- GaAl4P2Sb3 [Imm2], neutral Sb monovacancy (VSb) (next to 4 Al), 30-site supercell, all Δμ = 0 relative to the elemental phases: DFT-r2SCAN defect formation energy 3.59 eV
- Ca3Au8Sn3 [P-1], neutral Sn-on-Ca antisite (next to 12 Au and 4 Sn), 28-atom cell, from the pure elements: DFT-r2SCAN defect formation energy 2.72 eV
- TiMo8 [I4/mmm], neutral Mo monovacancy (VMo) (next to 6 Mo and 2 Ti), 27-atom cell, Ti-rich growth conditions: GAM (remark: doubtful: it includes the strain energy of another functional's geometry) defect formation energy 5.13 eV
- Ca2PdH4 [I4/mmm], neutral Pd monovacancy (VPd), 35-site supercell, all Δμ = 0 relative to the elemental phases: DFT (LDA) (remark: doubtful: it includes the strain energy of another functional's geometry) defect formation energy 1.76 eV
- MoCrPt14 [P4/mmm], neutral Pt monovacancy (VPt) (site 3 of 5), 32-site supercell, all Δμ = 0 relative to the elemental phases: r2SCAN+rVV10 defect formation energy 1.87 eV
- Hf5C4N [C2/m], neutral N-on-C antisite (site 2 of 2), 30-atom cell, from the pure elements: DFT-HSE06 (remark: doubtful: it includes the strain energy of another functional's geometry) defect formation energy -1.66 eV
- Sr5Ga2Al3Sn [P-6m2], neutral Al monovacancy (VAl), 33-site supercell, all Δμ = 0 relative to the elemental phases: PET-MAD-S 1.6 (machine-learned potential) defect formation energy 1.67 eV
- In5Ga2P5As2 [Imm2], neutral In monovacancy (VIn) (site 4 of 5), 28-site supercell, all Δμ = 0 relative to the elemental phases: AM05 (remark: doubtful: it includes the strain energy of another functional's geometry) defect formation energy 4.22 eV
- TaW3S5Se3 [Pm], neutral S monovacancy (VS) (site 5 of 5), 24-site supercell, all Δμ = 0 relative to the elemental phases: r2SCAN+D3(BJ)-ATM (remark: doubtful: it includes the strain energy of another functional's geometry) defect formation energy 3.11 eV
- In3Ga3P4Sb2 [P1], neutral antisite Sb on the Ga sublattice (SbGa) (next to 1 In, 1 P and 2 Sb), 36-site supercell, all Δμ = 0 relative to the elemental phases: DFT-r2SCAN defect formation energy 1.37 eV
- TaMnB4 [P6/mmm], neutral B-on-Mn antisite, 48-atom cell, from the pure elements: DFT-HSE06 (remark: doubtful: it includes the strain energy of another functional's geometry) defect formation energy 3.83 eV
- TiTa2NbCo8 [Pmm2], neutral Ta vacancy (next to 12 Co, 2 Nb and 2 Ta), 24-atom cell, from the pure elements: SevenNet-l3i5 (machine-learned potential) defect formation energy 2.50 eV
- La2Rh4AgSb3 [P-4m2], neutral antisite La on the Rh sublattice (LaRh) (site 2 of 3), 30-site supercell, all Δμ = 0 relative to the elemental phases: DFT-PBEsol defect formation energy 1.73 eV
- NbRhP [Pnma], neutral P monovacancy (VP), 24-site supercell, all Δμ = 0 relative to the elemental phases: DFT-HSE06 (remark: doubtful: it includes the strain energy of another functional's geometry) defect formation energy 3.36 eV
- La2Ru3Ni [R-3m], neutral Ni vacancy, 24-atom cell, from the pure elements: DFT-HSE06 (remark: doubtful: it includes the strain energy of another functional's geometry) defect formation energy 1.53 eV
- K3InBr4 [I4/mmm], neutral In monovacancy (VIn), 32-site supercell, all Δμ = 0 relative to the elemental phases: MACE-MPA-0 (machine-learned potential) defect formation energy 0.54 eV
- La3InO3 [C2/m], neutral C interstitial (C_i), 28-site supercell, all Δμ = 0 relative to the elemental phases: DFT-r2SCAN defect formation energy 1.46 eV
- Sc4PdZnAl2 [R-3m], neutral Zn monovacancy (VZn), 32-site supercell, all Δμ = 0 relative to the elemental phases: DFT-HSE06 (remark: doubtful: it includes the strain energy of another functional's geometry) defect formation energy 1.73 eV
- YSc2RhAl3Si2 [Amm2], neutral Sc vacancy, 36-atom cell, from the pure elements: SCAN+rVV10 (remark: doubtful: it includes the strain energy of another functional's geometry) defect formation energy 3.43 eV
- MoPt2Ag [P4/mmm], neutral Pt-on-Mo antisite, 32-atom cell, from the pure elements: DFT-PBEsol defect formation energy 0.64 eV
- CaRh2Ge2 [P4/nmm], neutral Rh monovacancy (VRh) (5-fold site), 30-site supercell, all Δμ = 0 relative to the elemental phases: SG4 (remark: doubtful: it includes the strain energy of another functional's geometry) defect formation energy 1.39 eV
- Sc2In2GaN5 [Immm], neutral N monovacancy (VN) (next to 4 In and 2 Sc), 30-site supercell, all Δμ = 0 relative to the elemental phases: DFT-HSE06 (remark: doubtful: it includes the strain energy of another functional's geometry) defect formation energy 2.65 eV
- CaY2HfP4 [P2/m], neutral Ca monovacancy (VCa), 32-site supercell, all Δμ = 0 relative to the elemental phases: DFT-PBEsol defect formation energy 5.20 eV
- CoNi3Si8 [Fmmm], neutral Ni vacancy (site 1 of 2), 24-atom cell, from the pure elements: DFT (LDA) (remark: doubtful: it includes the strain energy of another functional's geometry) defect formation energy 2.83 eV
- NaMnO4 [P21/c], neutral O monovacancy (VO) (site 4 of 4), 24-site supercell, all Δμ = 0 relative to the elemental phases: DFT-r2SCAN defect formation energy 1.26 eV
- LaZr2CrN4 [P21/m], neutral La-on-Zr antisite, 32-atom cell, from the pure elements: DFT-r2SCAN defect formation energy 1.69 eV
- MgMoF6 [R-3], neutral antisite Mg on the Mo sublattice (MgMo), 32-site supercell, all Δμ = 0 relative to the elemental phases: DFT-HSE06 (remark: doubtful: it includes the strain energy of another functional's geometry) defect formation energy 0.81 eV
- Ag9Zn2Al [P4/mmm], neutral antisite Ag on the Zn sublattice (AgZn), 24-site supercell, all Δμ = 0 relative to the elemental phases: DFT-HSE06 (remark: doubtful: it includes the strain energy of another functional's geometry) defect formation energy 0.19 eV
- La2Au3Zn6 [P31m], neutral antisite Au on the La sublattice (AuLa), 33-site supercell, all Δμ = 0 relative to the elemental phases: DFT-PBEsol (remark: doubtful) defect formation energy 2.25 eV
- Al8PAs3Sb4 [Pm], neutral Al monovacancy (VAl) (site 5 of 8), 32-site supercell, all Δμ = 0 relative to the elemental phases: DFT-PBEsol defect formation energy 2.30 eV
- Zn6SeTe5 [Cm], neutral Zn monovacancy (VZn) (site 3 of 6), 36-site supercell, all Δμ = 0 relative to the elemental phases: PET-OMat-S (machine-learned potential) defect formation energy 2.05 eV
- TiRu6Al5 [I4/mmm], neutral Al monovacancy (VAl) (site 2 of 3), 24-site supercell, all Δμ = 0 relative to the elemental phases: DFT-PBEsol defect formation energy 4.51 eV